Computed values

- Cu2AlTlSe4 (space group I-4): PET-OMAD-S (machine-learned potential) elastic modulus C44 31.62 GPa, ν_VRH 0.343, aggregate compressional wave velocity V_P 3.874 km s⁻¹, isotropic aggregate V_S 1.895 km s⁻¹, elastic Debye temperature θ_D 222.3 K
- AgMg2GaS4 (space group I-42m): mBJ effective mass of electrons 0.31 m₀
- Cu3Au-type VIr3, -1.5% [001] uniaxial strain: r2SCAN (remark: without LO-TO splitting) top zone-centre optical mode 192 cm^-1
- RbCa3ZnPAs2 (space group Pmm2): HSE06 enthalpy of formation -0.83 eV/atom
- CuScTe2 (space group I-42d): PET-MAD-S 1.6 (machine-learned potential) wavenumber of the lowest-lying optical phonon at the Brillouin zone centre (negative if imaginary) 45.05 cm^-1
- Mg2Y3Al (space group P-3m1): optB86b-vdW DOS within ~0.2 eV of E_F 0.981 states/eV per atom
- AlGaP2Te6Se2 (space group P1): HSE06 enthalpy of formation -0.18 eV/atom
- Mo5As2P3 (space group P-6m2): PBEsol elastic modulus C33 465.2 GPa, elastic modulus C44 174.9 GPa, ν_VRH 0.254, aggregate compressional wave velocity V_P 7.001 km s⁻¹, isotropic aggregate V_S 4.021 km s⁻¹, elastic Debye temperature θ_D 541.9 K
- rock-salt InP (space group Fm-3m), -1% biaxial strain in the (110) plane: SCAN DOS within ~0.2 eV of E_F 0.499 states/eV per atom, Fermi velocity averaged over the Fermi surface 7.240 10⁵ m/s
- Rb2AuI (space group R3m): PBEsol wavenumber of the lowest-lying optical phonon at the Brillouin zone centre (negative if imaginary) 40.60 cm^-1, orientationally averaged electronic relative permittivity ε_r,∞ 3.346, mean long-wavelength refractive index 1.829, n_e − n_o 0.052
- Al4AsSb3 (space group P-4m2): WC hole effective mass (harmonic mean over directions) 0.172 m₀
- SrCa2Bi2 (space group P-3m1): PBEsol wavenumber of the lowest-lying optical phonon at the Brillouin zone centre (negative if imaginary) 56.15 cm^-1
- CuNbVO6 (space group P1): HSE06 cell volume per atom 14.3 Å³/atom
- CsRb2InBr2Cl2 (space group P2/m): PBEsol cell volume per atom 38.1 Å³/atom
- Ni2SnO4 (space group Fd-3m): HSE06 (remark: not the ground state) wavenumber of the lowest-lying optical phonon at the Brillouin zone centre (negative if imaginary) 149.1 cm^-1
- SbInSe2 (space group Cm): HSE06 enthalpy of formation -0.27 eV/atom